When W3Co2Al (P4/mmm, tetragonal) is calculated with DFT (r2SCAN), the density is 13.81 g/cm³, the energy above competing phases is 100 meV/atom, the cohesive energy is 6.24 eV/atom and the states at Fermi level is 0.44 per eV per atom.
When the (01-12) surface of Sr2AgCdSnBi (P3m1) is calculated with r2SCAN+rVV10 (remark: perhaps lowered by a distortion), the surface energy is 0.77 J/m2.
When Y2VTe5 (P-1) is calculated with r2SCAN+rVV10, the calculated band gap is 0.00 eV.
When K3TlSc2S6 (C2/m, monoclinic) is calculated with GW (G0W0@r2SCAN), the calculated band gap is 2.48 eV.
We ran DFT (r2SCAN) on Os6PtB7 (P-6m2) and found that its bulk modulus is 356 GPa.
When Ru3O4 (P2/m, monoclinic) is calculated with DFT (r2SCAN), the density is 7.89 g/cm³, the energy above competing phases is 76 meV/atom, the cohesive energy is 5.27 eV/atom and the states at Fermi level is 0.44 per eV per atom.
When Mn3TaN4 (P-43m, cubic) is calculated with DFT (r2SCAN), the shear modulus is 54 GPa and the Young's modulus is 142 GPa.
When TiMoPt2 (P21/m, monoclinic) is calculated with DFT (r2SCAN), the formation energy is -0.61 eV/atom.
We ran r2SCAN+U on LiMg6CrV6O14 (R-3, rhombohedral) and found that its largest atomic moment is 2.42 μB, its magnetisation is 0.00 T and its lead of parallel spins over the best other order is -220 meV per magnetic atom.
When GdZrO4 (P-1, triclinic) is calculated with DFT (r2SCAN) (remark: the magnetic order is undecided), the net magnetic moment is 0.19 μB/atom.
When Ca2PdSnO6 (P21/m, monoclinic) is calculated with DFT (r2SCAN), the formation energy is -2.04 eV/atom.
When NbCrCo2 (P4/mmm, tetragonal) is calculated with DFT (r2SCAN), the density is 8.14 g/cm³, the energy above competing phases is 96 meV/atom, the cohesive energy is 4.81 eV/atom and the states at Fermi level is 0.62 per eV per atom.